Relaxed structures from a DFT study of Mn substituting for Al at the coincidence interface of NiAl(110) with N-terminated wurtzite AlN(000-1)

They can include metastable forms and reference structures, such as a clean host or a free molecule. Learned potentials proposed many of the starting structures, and made any amorphous part.

A periodic cell (Al97MnN44Ni54, net moment 4.7 μB), relaxed in r2SCAN with the first 38 atoms held:
196
Lattice="0 8.0993 0 -11.4542 0 0 0.2327 -0.3445 24.4566" pbc="T T T"
N -10.831 3.317 20.547
N -6.683 7.758 20.545
N -9.78 0.406 20.621
N -1.451 1.138 20.65
N -4.585 1.871 20.622
N -7.696 2.583 20.568
N -2.509 4.079 20.589
N -5.62 4.825 20.615
N -8.712 5.543 20.612
N -0.382 6.274 20.596
N -3.549 7.023 20.559
Al -2.155 5.847 21.09
Al -3.206 0.655 21.216
Al -6.334 1.389 21.159
Al -9.443 2.183 21.192
Al -1.115 2.923 21.241
Al -10.458 5.036 21.162
Al -5.301 6.611 21.161
Al -0.059 -0.08 21.291
Al -4.247 3.633 21.283
Al -7.349 4.309 21.256
Al -8.4 7.311 21.261
Ni -6.362 7.704 23.45
Ni -9.267 3.592 23.529
Ni -3.523 7.71 23.565
Al -10.706 1.596 23.739
Al -7.821 1.606 23.709
Al -4.938 1.633 23.685
Al -2.098 1.623 23.724
Ni -6.432 3.643 23.675
Ni -0.684 3.629 23.657
Ni -3.584 3.658 23.727
Al -7.819 5.661 23.746
Ni -9.199 7.661 23.707
Ni -0.631 7.693 23.741
Al -10.674 5.668 23.791
Al -4.978 5.652 23.759
Al -2.094 5.662 23.805
Al -10.905 3.975 1.223
Al -8.067 3.975 1.226
Al -8.014 8.03 1.222
Al -5.202 8.043 1.181
Al -2.353 8.038 1.231
Ni -9.47 1.931 1.265
Ni -6.613 1.978 1.265
Ni -3.774 1.981 1.292
Ni -0.906 1.95 1.293
Al -5.204 3.988 1.266
Al -2.329 3.989 1.255
Ni -9.453 6.006 1.326
Ni -6.625 5.993 1.335
Ni -3.788 6.016 1.302
Ni -0.886 6.01 1.304
Al -10.901 8.027 1.265
Al -10.926 1.961 3.271
Al -8.045 1.957 3.271
Al -5.174 1.961 3.275
Al -2.329 1.962 3.288
Ni -9.485 3.983 3.254
Ni -6.613 3.988 3.305
Ni -3.747 3.987 3.315
Ni -0.901 3.98 3.276
Al -10.919 6.005 3.313
Al -8.047 6.01 3.328
Al -5.177 6.012 3.324
Al -2.326 6.009 3.314
Ni -9.477 8.033 3.286
Ni -6.598 8.036 3.25
Ni -3.759 8.039 3.252
Ni -0.909 8.033 3.273
Ni -9.514 1.951 5.241
Ni -6.575 1.958 5.24
Al -10.93 -0.063 5.294
Al -8.033 -0.074 5.284
Al -5.157 -0.071 5.306
Al -2.329 -0.065 5.321
Ni -3.728 1.97 5.298
Ni -0.917 1.962 5.297
Al -10.93 3.989 5.308
Al -8.063 3.99 5.288
Al -5.167 3.988 5.335
Ni -9.512 6.02 5.348
Ni -6.592 5.992 5.346
Al -2.305 3.991 5.368
Ni -3.726 5.997 5.357
Ni -0.897 6.024 5.354
Al -8.039 1.96 7.161
Ni -9.511 -0.075 7.286
Ni -6.581 -0.076 7.303
Ni -0.87 -0.056 7.327
Al -10.941 1.987 7.301
Al -5.165 1.973 7.3
Ni -9.475 3.975 7.29
Ni -6.643 4.01 7.317
Al -8.056 6.021 7.329
Ni -3.72 -0.057 7.376
Al -2.316 1.967 7.384
Ni -3.766 3.998 7.412
Ni -0.867 3.984 7.429
Al -10.901 5.966 7.415
Al -5.173 6.02 7.383
Al -2.298 6.006 7.412
Ni -9.413 1.939 9.095
Ni -6.714 2.045 9.132
Al -8.033 0.058 9.245
Al -10.82 -0.052 9.368
Al -2.217 -0.074 9.366
Al -5.223 -0.009 9.359
Ni -0.801 1.912 9.416
Ni -3.825 1.981 9.402
Ni -10.777 3.932 9.417
Al -8.206 3.991 9.398
Al -5.312 4.024 9.393
Al -2.326 3.965 9.399
Ni -9.423 6.113 9.425
Ni -6.697 6.106 9.396
Ni -3.75 6.035 9.472
Ni -0.791 5.958 9.49
Ni -3.652 -0.05 11.193
Al -10.3 2.204 11.203
Ni -0.671 -0.068 11.288
Mn -5.695 1.908 11.298
Ni -0.904 3.629 11.254
Ni -3.923 3.923 11.288
Ni -6.865 4.433 11.312
Al -10.726 5.411 11.3
Al -8.091 6.536 11.323
Al -2.242 5.922 11.412
Al -5.194 6.161 11.369
Al -2.446 1.917 11.496
N -9.555 2.16 12.984
N -3.178 0.764 13.101
N -8.374 7.253 13.054
N -0.106 -0.047 13.186
N -6.308 1.441 13.17
N -1.2 2.901 13.162
N -4.237 3.647 13.243
N -7.381 4.369 13.194
N -10.51 5.166 13.176
N -5.287 6.572 13.221
N -2.173 5.879 13.297
Al -9.799 0.378 13.611
Al -7.751 2.601 13.604
Al -10.884 3.377 13.693
Al -3.544 7.089 13.747
Al -6.656 7.79 13.698
Al -1.412 1.127 13.797
Al -4.582 1.907 13.789
Al -2.525 4.113 13.782
Al -5.635 4.791 13.772
Al -8.745 5.528 13.774
Al -0.43 6.339 13.798
N -9.778 0.386 15.55
N -7.734 2.595 15.562
N -10.836 3.34 15.6
N -8.752 5.545 15.646
N -6.679 7.757 15.609
N -1.458 1.134 15.666
N -4.574 1.865 15.666
N -2.498 4.084 15.682
N -5.627 4.805 15.665
N -0.409 6.289 15.684
N -3.547 7.053 15.653
Al -0.057 -0.048 16.22
Al -6.347 1.422 16.176
Al -9.454 2.138 16.169
Al -1.123 2.898 16.228
Al -4.248 3.63 16.238
Al -7.377 4.34 16.198
Al -10.491 5.092 16.225
Al -2.166 5.849 16.228
Al -5.3 6.574 16.202
Al -8.419 7.311 16.198
Al -3.203 0.694 16.257
N -0.074 -0.022 18.122
N -3.202 0.719 18.144
N -6.334 1.444 18.087
N -9.456 2.163 18.077
N -1.126 2.91 18.117
N -4.256 3.651 18.13
N -7.374 4.376 18.104
N -10.484 5.113 18.119
N -2.163 5.866 18.132
N -5.3 6.596 18.103
N -8.429 7.33 18.096
Al -9.788 0.42 18.715
Al -1.452 1.16 18.735
Al -4.594 1.899 18.707
Al -7.714 2.62 18.668
Al -10.831 3.349 18.667
Al -2.51 4.095 18.693
Al -5.633 4.836 18.703
Al -8.734 5.571 18.7
Al -0.401 6.313 18.688
Al -3.555 7.053 18.67
Al -6.683 7.784 18.654

A periodic cell (Al97MnN44Ni54, net moment 4.7 μB), relaxed in r2SCAN with the first 38 atoms held:
196
Lattice="0 8.0993 0 -11.4542 0 0 0.2327 -0.3445 24.4566" pbc="T T T"
N -10.831 3.317 20.547
N -6.683 7.758 20.545
N -9.78 0.406 20.621
N -1.451 1.138 20.65
N -4.585 1.871 20.622
N -7.696 2.583 20.568
N -2.509 4.079 20.589
N -5.62 4.825 20.615
N -8.712 5.543 20.612
N -0.382 6.274 20.596
N -3.549 7.023 20.559
Al -2.155 5.847 21.09
Al -3.206 0.655 21.216
Al -6.334 1.389 21.159
Al -9.443 2.183 21.192
Al -1.115 2.923 21.241
Al -10.458 5.036 21.162
Al -5.301 6.611 21.161
Al -0.059 -0.08 21.291
Al -4.247 3.633 21.283
Al -7.349 4.309 21.256
Al -8.4 7.311 21.261
Ni -6.362 7.704 23.45
Ni -9.267 3.592 23.529
Ni -3.523 7.71 23.565
Al -10.706 1.596 23.739
Al -7.821 1.606 23.709
Al -4.938 1.633 23.685
Al -2.098 1.623 23.724
Ni -6.432 3.643 23.675
Ni -0.684 3.629 23.657
Ni -3.584 3.658 23.727
Al -7.819 5.661 23.746
Ni -9.199 7.661 23.707
Ni -0.631 7.693 23.741
Al -10.674 5.668 23.791
Al -4.978 5.652 23.759
Al -2.094 5.662 23.805
Al -10.91 3.975 1.224
Al -8.072 3.975 1.226
Al -8.019 8.032 1.223
Al -5.207 8.045 1.181
Al -2.358 8.041 1.233
Ni -9.475 1.932 1.27
Ni -6.617 1.98 1.27
Ni -3.779 1.982 1.3
Ni -0.913 1.951 1.298
Al -5.209 3.989 1.267
Al -2.334 3.988 1.257
Ni -9.457 6.007 1.324
Ni -6.631 5.994 1.331
Ni -3.793 6.018 1.298
Ni -0.889 6.011 1.3
Al -10.905 8.029 1.268
Ni -6.606 8.042 3.249
Al -10.935 1.963 3.281
Al -8.054 1.961 3.277
Al -5.181 1.965 3.286
Al -2.341 1.965 3.301
Ni -9.494 3.984 3.257
Ni -6.622 3.991 3.308
Ni -3.758 3.99 3.319
Ni -0.909 3.984 3.276
Al -10.926 6.008 3.309
Al -8.055 6.013 3.324
Al -5.19 6.015 3.317
Al -2.334 6.013 3.306
Ni -9.484 8.038 3.288
Ni -3.771 8.039 3.254
Ni -0.92 8.035 3.276
Al -10.941 -0.057 5.297
Al -8.042 -0.066 5.286
Al -5.176 -0.063 5.311
Al -2.347 -0.056 5.325
Ni -9.521 1.957 5.254
Ni -6.59 1.966 5.251
Ni -3.749 1.977 5.331
Ni -0.931 1.965 5.314
Al -10.943 3.994 5.308
Al -8.077 3.993 5.295
Al -5.184 3.991 5.343
Ni -9.517 6.025 5.337
Ni -6.607 5.991 5.335
Ni -3.746 6.005 5.33
Ni -0.914 6.033 5.336
Al -2.318 3.994 5.366
Al -8.044 1.968 7.184
Ni -9.516 -0.058 7.288
Ni -6.604 -0.072 7.314
Ni -0.89 -0.049 7.334
Al -10.965 1.999 7.309
Al -5.2 1.982 7.333
Ni -9.497 3.981 7.3
Ni -6.67 4.015 7.338
Al -8.074 6.029 7.325
Ni -3.749 -0.038 7.385
Al -2.335 1.972 7.412
Ni -3.768 3.999 7.411
Ni -0.893 3.999 7.427
Al -10.906 5.979 7.379
Al -5.191 6.026 7.362
Al -2.323 6.019 7.385
Ni -9.441 1.951 9.096
Ni -6.755 2.08 9.22
Al -8.053 0.063 9.263
Al -2.241 -0.082 9.387
Al -10.834 -0.039 9.36
Al -5.263 -0.016 9.366
Ni -0.815 1.909 9.438
Ni -10.82 3.947 9.435
Al -8.249 4.011 9.413
Al -5.302 4.043 9.365
Al -2.34 3.977 9.432
Ni -3.773 6.047 9.406
Ni -0.803 5.992 9.381
Ni -9.453 6.119 9.419
Ni -6.711 6.1 9.385
Ni -3.871 1.975 9.453
Ni -3.713 -0.055 11.199
Al -10.29 2.219 11.208
Ni -0.643 -0.143 11.301
Al -5.742 1.943 11.296
Ni -0.904 3.58 11.301
Ni -3.995 3.828 11.322
Ni -6.814 4.345 11.269
Al -10.799 5.458 11.302
Al -8.081 6.474 11.313
Mn -2.231 5.901 11.407
Al -5.172 6.113 11.354
Al -2.46 1.88 11.498
N -9.534 2.158 12.98
N -8.354 7.247 13.032
N -3.159 0.764 13.108
N -6.26 1.452 13.068
N -0.089 -0.047 13.19
N -1.18 2.895 13.194
N -7.366 4.376 13.178
N -10.496 5.168 13.173
N -5.273 6.572 13.203
N -4.227 3.654 13.281
N -2.158 5.875 13.365
Al -9.78 0.373 13.604
Al -7.736 2.612 13.58
Al -10.866 3.38 13.699
Al -3.527 7.081 13.746
Al -6.636 7.79 13.662
Al -1.395 1.123 13.807
Al -4.551 1.909 13.79
Al -2.506 4.113 13.798
Al -5.628 4.799 13.775
Al -8.734 5.527 13.771
Al -0.417 6.336 13.806
N -9.764 0.384 15.544
N -7.712 2.589 15.539
N -10.818 3.339 15.605
N -8.737 5.544 15.642
N -6.668 7.77 15.578
N -1.445 1.129 15.674
N -4.573 1.863 15.662
N -2.488 4.075 15.699
N -5.621 4.812 15.666
N -0.39 6.288 15.695
N -3.544 7.057 15.657
Al -0.043 -0.05 16.224
Al -6.337 1.421 16.183
Al -9.437 2.135 16.162
Al -1.109 2.894 16.232
Al -4.241 3.632 16.236
Al -7.365 4.338 16.194
Al -10.476 5.091 16.229
Al -2.157 5.849 16.218
Al -5.294 6.581 16.198
Al -8.404 7.313 16.188
Al -3.194 0.693 16.258
N -0.065 -0.021 18.125
N -3.198 0.721 18.145
N -6.329 1.442 18.087
N -9.445 2.161 18.071
N -1.117 2.909 18.121
N -4.254 3.651 18.129
N -7.369 4.372 18.1
N -10.475 5.112 18.122
N -2.159 5.868 18.129
N -5.299 6.598 18.099
N -8.419 7.33 18.089
Al -9.78 0.419 18.714
Al -1.445 1.16 18.735
Al -4.588 1.9 18.709
Al -7.708 2.62 18.67
Al -10.823 3.348 18.667
Al -2.504 4.096 18.689
Al -5.629 4.837 18.701
Al -8.727 5.57 18.699
Al -0.397 6.313 18.686
Al -3.551 7.053 18.667
Al -6.678 7.784 18.657

A slab (Al97MnN44Ni54, net moment 9.4 μB), relaxed in r2SCAN with the first 38 atoms held:
196
Lattice="0 8.0993 0 -11.4542 0 0 0 0 35.66" pbc="T T F"
N -9.78 0.406 13.835
N -4.585 1.871 13.835
N -7.696 2.583 13.781
N -10.831 3.317 13.76
N -2.509 4.079 13.802
N -5.62 4.825 13.829
N -8.712 5.543 13.826
N -0.382 6.274 13.809
N -3.549 7.023 13.772
N -6.683 7.758 13.758
N -1.451 1.138 13.863
Al -2.155 5.847 14.304
Al -3.206 0.655 14.429
Al -6.334 1.389 14.372
Al -9.443 2.183 14.405
Al -10.458 5.036 14.375
Al -5.301 6.611 14.374
Al -1.115 2.923 14.454
Al -4.247 3.633 14.496
Al -7.349 4.309 14.469
Al -8.4 7.311 14.474
Al -0.059 8.02 14.504
Ni -9.267 3.592 16.743
Ni -6.362 7.704 16.664
Ni -3.523 7.71 16.779
Al -7.821 1.606 16.923
Al -4.938 1.633 16.898
Al -2.098 1.623 16.938
Ni -6.432 3.643 16.889
Ni -0.684 3.629 16.87
Ni -3.584 3.658 16.941
Ni -9.199 7.661 16.92
Al -10.706 1.596 16.952
Al -10.674 5.668 17.004
Al -7.819 5.661 16.959
Al -4.978 5.652 16.973
Al -2.094 5.662 17.019
Ni -0.631 7.693 16.954
Mn -2.837 2.404 5.204
N -3.186 0.812 6.401
N -1.231 2.913 6.4
N -4.142 3.596 6.368
N -10.512 5.125 6.519
N -5.258 6.603 6.53
N -6.333 1.44 6.569
N -9.473 2.209 6.61
N -7.332 4.387 6.593
N -8.412 7.331 6.622
N -0.081 8.096 6.553
N -2.161 5.921 6.663
Al -10.931 3.405 6.87
Al -5.504 4.83 6.85
Al -8.802 5.533 6.945
Al -0.346 6.35 6.93
Al -3.567 7.157 6.886
Al -6.606 7.783 6.923
Al -9.841 0.414 6.97
Al -1.416 1.13 7.015
Al -4.641 1.895 7.009
Al -7.665 2.585 6.966
Al -2.498 4.14 7.073
N -5.599 4.782 8.837
N -9.765 0.399 8.904
N -1.462 1.147 8.928
N -4.566 1.875 8.923
N -7.723 2.624 8.901
N -10.852 3.319 8.861
N -8.724 5.546 8.883
N -0.418 6.289 8.914
N -3.512 7.055 8.875
N -6.672 7.744 8.899
N -2.498 4.099 8.953
Al -5.274 6.561 9.34
Al -3.195 0.702 9.449
Al -6.33 1.416 9.378
Al -9.462 2.165 9.421
Al -7.344 4.374 9.414
Al -10.49 5.09 9.366
Al -2.153 5.869 9.445
Al -8.404 7.305 9.429
Al -0.076 8.055 9.408
Al -1.123 2.893 9.451
Al -4.248 3.627 9.451
N -6.327 1.442 11.325
N -9.453 2.176 11.34
N -7.357 4.389 11.341
N -10.478 5.117 11.326
N -5.285 6.587 11.305
N -8.423 7.328 11.347
N -3.203 0.719 11.372
N -1.129 2.916 11.361
N -4.255 3.655 11.362
N -2.159 5.87 11.372
N -0.078 8.079 11.354
Al -6.669 7.776 11.829
Al -9.789 0.42 11.901
Al -1.452 1.158 11.919
Al -4.591 1.897 11.892
Al -7.703 2.624 11.855
Al -10.832 3.36 11.859
Al -2.508 4.099 11.886
Al -5.622 4.844 11.898
Al -8.734 5.569 11.887
Al -0.392 6.313 11.868
Al -3.552 7.054 11.854
Ni -9.24 1.586 18.949
Al -10.67 3.628 18.892
Al -7.84 3.628 18.891
Al -4.98 3.64 18.932
Al -2.098 3.641 18.925
Al -10.669 7.685 18.941
Al -7.79 7.687 18.892
Al -4.976 7.699 18.853
Al -2.121 7.695 18.911
Ni -6.389 1.63 18.951
Ni -3.548 1.632 18.979
Ni -0.671 1.609 18.975
Ni -6.404 5.65 19.002
Ni -9.223 5.661 18.995
Ni -3.561 5.671 18.97
Ni -0.651 5.666 18.973
Ni -9.249 3.633 20.929
Ni -0.656 3.636 20.931
Ni -6.388 7.689 20.926
Ni -3.546 7.692 20.929
Al -10.68 1.613 20.965
Al -7.823 1.609 20.965
Al -4.968 1.613 20.968
Al -2.101 1.614 20.976
Ni -6.406 3.637 20.971
Ni -3.535 3.641 20.969
Al -10.68 5.66 20.984
Al -7.826 5.663 20.997
Al -4.966 5.666 20.984
Al -2.096 5.666 20.975
Ni -9.24 7.687 20.976
Ni -0.667 7.692 20.962
Ni -9.258 1.597 22.985
Ni -6.393 1.617 22.973
Ni -3.541 1.619 22.99
Ni -0.652 1.602 22.991
Al -10.678 3.635 22.98
Al -7.843 3.632 22.989
Al -4.973 3.636 22.99
Al -2.074 3.639 22.978
Ni -6.401 5.644 23.005
Ni -9.261 5.672 23.027
Ni -3.533 5.652 22.986
Ni -0.648 5.671 23.003
Al -10.681 7.686 22.995
Al -7.81 7.686 22.999
Al -4.972 7.686 22.983
Al -2.108 7.685 22.981
Al -10.693 1.649 25.041
Al -7.812 1.607 24.99
Al -4.974 1.621 25.028
Al -2.107 1.61 24.969
Ni -9.235 3.632 25.016
Ni -6.434 3.647 25.028
Ni -3.529 3.64 24.976
Ni -0.642 3.636 25.013
Al -7.824 5.672 25.031
Al -4.978 5.671 25.005
Al -2.096 5.675 24.983
Ni -9.259 7.69 25.031
Ni -6.392 7.695 25.048
Ni -3.563 7.694 25.015
Ni -0.636 7.692 25.009
Al -10.671 5.624 25.065
Ni -9.248 1.582 26.935
Ni -3.488 1.612 27.011
Ni -0.742 1.626 26.974
Ni -6.426 1.671 27.029
Al -4.934 3.662 26.963
Al -2.095 3.657 26.961
Ni -9.203 5.717 27.049
Ni -6.421 5.675 27.046
Ni -3.539 5.705 26.965
Ni -0.683 5.685 26.984
Al -2.092 7.701 26.984
Al -7.939 3.574 27.141
Ni -10.621 3.65 27.097
Al -10.646 7.697 27.083
Al -7.82 7.735 27.108
Al -5.022 7.719 27.109
Al -10.765 1.836 28.818
Ni -6.198 3.74 28.886
Ni -3.509 3.713 28.88
Ni -0.832 3.693 28.88
Ni -3.492 7.747 28.89
Ni -0.69 7.741 28.871
Al -4.885 1.68 29.016
Al -10.724 5.524 28.963
Al -7.889 5.436 29.055
Al -4.877 5.724 29.09
Al -2.097 5.732 29.142

A slab (Al97MnN44Ni54, net moment 9.4 μB), relaxed in r2SCAN with the first 38 atoms held:
196
Lattice="0 8.0993 0 -11.4542 0 0 0 0 35.66" pbc="T T F"
N -9.78 0.406 13.835
N -4.585 1.871 13.835
N -7.696 2.583 13.781
N -10.831 3.317 13.76
N -2.509 4.079 13.802
N -5.62 4.825 13.829
N -8.712 5.543 13.826
N -0.382 6.274 13.809
N -3.549 7.023 13.772
N -6.683 7.758 13.758
N -1.451 1.138 13.863
Al -2.155 5.847 14.304
Al -3.206 0.655 14.429
Al -6.334 1.389 14.372
Al -9.443 2.183 14.405
Al -10.458 5.036 14.375
Al -5.301 6.611 14.374
Al -1.115 2.923 14.454
Al -4.247 3.633 14.496
Al -7.349 4.309 14.469
Al -8.4 7.311 14.474
Al -0.059 8.02 14.504
Ni -9.267 3.592 16.743
Ni -6.362 7.704 16.664
Ni -3.523 7.71 16.779
Al -7.821 1.606 16.923
Al -4.938 1.633 16.898
Al -2.098 1.623 16.938
Ni -6.432 3.643 16.889
Ni -0.684 3.629 16.87
Ni -3.584 3.658 16.941
Ni -9.199 7.661 16.92
Al -10.706 1.596 16.952
Al -10.674 5.668 17.004
Al -7.819 5.661 16.959
Al -4.978 5.652 16.973
Al -2.094 5.662 17.019
Ni -0.631 7.693 16.954
Mn -3.874 5.354 5.209
N -4.225 3.759 6.4
N -2.271 5.86 6.408
N -5.181 6.544 6.378
N -6.3 1.448 6.523
N -0.098 8.069 6.506
N -9.454 2.178 6.627
N -1.12 2.946 6.567
N -7.374 4.385 6.555
N -10.513 5.154 6.614
N -8.373 7.333 6.594
N -3.201 0.766 6.654
Al -9.845 0.379 6.943
Al -1.386 1.195 6.922
Al -4.607 2.002 6.875
Al -7.646 2.63 6.919
Al -0.515 6.351 6.872
Al -6.546 7.777 6.854
Al -10.88 3.361 6.982
Al -2.458 4.077 7.022
Al -5.684 4.839 7.007
Al -8.704 5.529 6.961
Al -3.536 7.088 7.081
N -6.642 7.73 8.845
N -9.772 0.392 8.881
N -1.461 1.13 8.9
N -4.552 1.9 8.858
N -7.708 2.591 8.894
N -10.802 3.347 8.919
N -2.506 4.097 8.937
N -5.613 4.817 8.919
N -8.762 5.567 8.895
N -0.434 6.268 8.864
N -3.535 7.044 8.964
Al -6.309 1.412 9.34
Al -3.194 0.723 9.445
Al -9.436 2.147 9.428
Al -1.12 2.893 9.396
Al -4.244 3.641 9.445
Al -7.374 4.36 9.386
Al -10.497 5.116 9.429
Al -5.289 6.567 9.443
Al -8.394 7.318 9.41
Al -0.083 8.04 9.377
Al -2.155 5.841 9.457
N -6.314 1.438 11.306
N -9.45 2.167 11.344
N -1.125 2.913 11.336
N -7.371 4.386 11.333
N -8.414 7.334 11.334
N -0.079 8.072 11.336
N -3.203 0.728 11.369
N -4.255 3.654 11.362
N -10.484 5.129 11.355
N -2.155 5.865 11.378
N -5.295 6.595 11.354
Al -7.699 2.62 11.845
Al -6.673 7.789 11.848
Al -9.791 0.416 11.897
Al -1.448 1.162 11.906
Al -4.589 1.9 11.896
Al -10.832 3.355 11.851
Al -2.503 4.09 11.881
Al -5.632 4.835 11.896
Al -8.73 5.574 11.888
Al -0.398 6.319 11.885
Al -3.546 7.059 11.856
Ni -9.24 1.586 18.949
Al -10.67 3.628 18.892
Al -7.84 3.628 18.89
Al -4.98 3.64 18.932
Al -2.098 3.641 18.925
Al -10.669 7.685 18.941
Al -7.79 7.687 18.893
Al -4.976 7.699 18.853
Al -2.121 7.695 18.911
Ni -6.389 1.63 18.951
Ni -3.548 1.632 18.979
Ni -0.671 1.609 18.975
Ni -6.404 5.65 19.002
Ni -9.223 5.661 18.995
Ni -3.561 5.671 18.97
Ni -0.651 5.666 18.973
Ni -9.249 3.633 20.929
Ni -0.656 3.636 20.931
Ni -6.388 7.689 20.927
Ni -3.546 7.692 20.929
Al -10.68 1.613 20.965
Al -7.823 1.609 20.965
Al -4.968 1.613 20.968
Al -2.101 1.614 20.976
Ni -6.406 3.637 20.971
Ni -3.535 3.641 20.969
Al -10.68 5.66 20.984
Al -7.826 5.663 20.997
Al -4.966 5.666 20.984
Al -2.097 5.666 20.975
Ni -9.24 7.687 20.976
Ni -0.667 7.692 20.962
Ni -9.258 1.597 22.985
Ni -6.393 1.617 22.973
Ni -3.541 1.619 22.99
Ni -0.652 1.602 22.991
Al -10.678 3.635 22.98
Al -7.843 3.632 22.989
Al -4.973 3.636 22.99
Al -2.074 3.639 22.978
Ni -6.401 5.644 23.005
Ni -9.261 5.672 23.027
Ni -3.533 5.652 22.986
Ni -0.648 5.671 23.003
Al -10.682 7.686 22.995
Al -7.81 7.686 22.999
Al -4.972 7.686 22.983
Al -2.108 7.685 22.981
Al -10.693 1.649 25.041
Al -7.812 1.607 24.99
Al -4.974 1.621 25.028
Al -2.107 1.61 24.969
Ni -9.235 3.632 25.016
Ni -6.434 3.647 25.028
Ni -3.529 3.64 24.976
Ni -0.642 3.636 25.013
Al -7.824 5.672 25.031
Al -4.978 5.671 25.005
Al -2.096 5.675 24.983
Ni -9.259 7.69 25.031
Ni -6.392 7.695 25.049
Ni -3.563 7.694 25.015
Ni -0.636 7.692 25.009
Al -10.671 5.624 25.065
Ni -9.248 1.582 26.935
Ni -3.488 1.612 27.011
Ni -0.742 1.626 26.974
Ni -6.426 1.671 27.029
Al -4.934 3.662 26.962
Al -2.095 3.657 26.961
Ni -9.203 5.717 27.049
Ni -6.421 5.675 27.046
Ni -3.539 5.705 26.965
Ni -0.683 5.685 26.984
Al -2.092 7.701 26.984
Al -7.939 3.574 27.141
Ni -10.621 3.65 27.097
Al -10.646 7.697 27.083
Al -7.82 7.735 27.108
Al -5.022 7.719 27.109
Al -10.765 1.836 28.818
Ni -6.198 3.74 28.886
Ni -3.509 3.713 28.88
Ni -0.832 3.693 28.88
Ni -3.492 7.747 28.89
Ni -0.69 7.741 28.871
Al -4.885 1.681 29.016
Al -10.724 5.524 28.963
Al -7.889 5.436 29.055
Al -4.877 5.724 29.09
Al -2.097 5.732 29.142
